We ran ωB97M-V/SMD//B3LYP-D4 on the attack of H3PO4 on Si(OH)3-OSn(OH)3 (a cluster representing tin silicate) that breaks the Si–O bond in water (with 3 extra explicit water molecules and 1 M etchant, via an associative route) (remark: this method missed its lab check; the metal has fewer neighbors than in many solids, so may react far more easily than its film; the metal may hold too few waters; forms with a further bridge, which can be much lower, were left out) and found that its contribution of the gas-phase electronic energy to Δ‡G at T = 25 °C is -17.8 kJ mol⁻¹, its continuum solvation contribution to ΔG‡ at 25 °C is 57.2 kJ mol⁻¹, its ΔZPVE term in ΔG‡ (25 °C) is 7.1 kJ mol⁻¹, its finite-temperature enthalpy correction to the Gibbs free energy barrier (without ZPVE) at 25 °C is -3.6 kJ mol⁻¹ and its activation entropy term −TΔS‡ at 25 °C is 8.8 kJ mol⁻¹.
When the reaction Si-CH3 + CH3OH → Si-OCH3 + CH4 of one molecule with one Si-CH3 bond in hydrogenated amorphous silicon carbon nitride (SiCN:H) with 39 at.% H (model composition Si36N22C28H54) (one representative bond, d(Si–C) = 1.87 Å, attacked Si bound to 1 H + 3 C, leaving C to 3 H + 1 Si, angles to the bond at C = 105°, 113°, 114°) is calculated with PBE0-D3(BJ) on r2SCAN+rVV10 geometries (remark: the same calculation in r2SCAN+rVV10 missed its lab check on reaction energies; the glass is a bond-switching model), the overall reaction energy from the separated molecule and glass to the reacted glass and gaseous by-product (negative if exothermic) is -1.18 eV.
We ran rev-vdW-DF2 on r2SCAN+rVV10 geometries on one N2 molecule in amorphous SiO2 of low density (at one cell's lowest site, centred 3.29 Å from the nearest atom of the undisturbed glass, closest contact N to O 3.29 Å) (remark: not checked against measurements; the glass is a bond-switching model) and found that its insertion energy (from the gas phase, negative when bound) is -0.25 eV.
We ran BEEF-vdW on rev-vdW-DF2 geometries on an ordered monolayer of the amine C8H19N (R-NH2 → RNH2*, R = octyl) on bare m-HfO2(001) surface (molecular coverage 2.53 nm⁻², 2 per periodic cell) (remark: this kind of calculation missed its lab check; such changes were mostly too negative; includes a rearrangement of the surface) and found that its work function change upon coating (vacuum level shift, no band bending) is -1.78 eV.
When the gas-phase reaction SnMe3 → SnMe2 + Me is calculated with a collision-limit estimate on CCSD(T)//PBE0-D3(BJ) (remark: not checked against measurements), the upper bound on log10(k∞/s⁻¹) at 200 °C is 0.1, the upper bound on log10(k∞/s⁻¹) at 300 °C is 3.2 and the upper bound on log10(k∞/s⁻¹) at 400 °C is 5.4.
We ran PBE0-D3(BJ)/SMD//B3LYP-D4 on the cleavage of the Sc–O bond by H3PO4 in water for the Sc(OH)F(H2O)-OSc(OH)2(H2O) cluster model of Sc2O3 (3 additional explicit water molecules, 1 M etchant, pathway in which the metal first binds the incoming group) (remark: this method missed its lab check; in ωB97M-V/SMD it lies below a neighboring minimum, so is no barrier from that side; includes the metal's uptake of water; the metal may hold too few waters; forms with a further bridge, which can be much lower, were left out) and found that its Gibbs free energy of the second transition state (H transfer) relative to the separated reactants at 25 °C is -102.6 kJ mol⁻¹ and its G(TS3, Sc-O breaking) − ΣG(isolated reactants) at 25 °C is -99.3 kJ mol⁻¹.
We ran ωB97X-D3(BJ) on gaseous AlMe2(iBu)⁺ (doublet, cation of: isobutyldimethylaluminium) and found that its minimum Al–C distance between central atom and ligand is 1.921 Å, its longest Al(center)–C(ligand) distance is 2.215 Å, its θ_min(C–Al–C) is 108 degrees and its largest carbon–aluminum–carbon bond angle is 142 degrees.
When initially pristine α-MoO3(010) after substitution of 2 F for each of 7.0 O atoms per nm² (surface unit cell of 1.29 nm²) is calculated with rev-vdW-DF2//r2SCAN+rVV10 (remark: a rebuilt layer, which a real surface needn't reach; the slab may be too thin), the vacuum level offset between the modified and unmodified surfaces (modified minus unmodified), referenced to the bulk-like region of the slab is -1.73 eV.
We ran r2SCAN + transition-state theory on an O vacancy in amorphous InGaZnO4 of low density (5.53 g/cm³) (168-atom sample no. 4) (remark: a learned potential made the glass; not checked against measurements; corrected for the glass's own relaxation) and found that its lg(D / cm² s⁻¹) at 100 °C, Fermi level at EC, with trapping at charge 0 is -18.1, its lg(D / cm² s⁻¹) at 200 °C, Fermi level at EC, with trapping at charge 0 is -14.4, its lg(D / cm² s⁻¹) at 300 °C, Fermi level at EC, with trapping at charge 0 is -12.0 and its lg(D / cm² s⁻¹) at 400 °C, Fermi level at EC, with trapping at charge 0 is -10.3.
We ran r²SCAN on a freestanding (111) thin film (t = 0.66 nm) of Rh in Fm-3m, cubic (3-atomic-layer slab, ordered Cl adsorption on the top side at 8 × 10¹⁴ atoms/cm², conduction along [10-1] at 300 K, site-projected within atomic spheres) (remark: the adsorbed atoms are so close that they probably repel and overlap) and found that its fraction of the ballistic conductance carried by the adsorbed Cl atoms is 2.7 %, its proportion of the total ballistic conductance G_bal in atomic plane 1, counting from the top is 30.1 %, its proportion of the total ballistic conductance G_bal in atomic plane 2, counting from the top is 34.0 % and its proportion of the total ballistic conductance G_bal in atomic plane 3, counting from the top is 33.2 %.
When S substituting for Si at the metastable form of the coincidence interface of Si-terminated NiSi2(111) with O-terminated α-quartz SiO2(0001) (substituting for Si 0.7 Å from the interface plane, one solute atom per 0.88 nm², matched at 7:4 surface cells, rotated by 19.1°, SiO2 strained by 2.4% and 2.4%) is calculated with r²SCAN (remark: not checked against measurements; an idealized interface, with no sites tried inside the SiO2; the partner has distorted; the clean interface may be only metastable; the two sides sheared, so it depends on the coverage; the solute relaxes over 1 Å off that site), the E_seg relative to a substitutional site in bulk NiSi2 (negative if bound) is -1.89 eV.
We ran r2SCAN+rVV10 on one Kr atom on free-standing monolayer h-BN with a four-atom hole (one N and its three neighbours) whose 6 rim atoms are replaced by O and found that its ZPE correction to the energy of the transition state for passing through, relative to the free gas is 0.023 eV.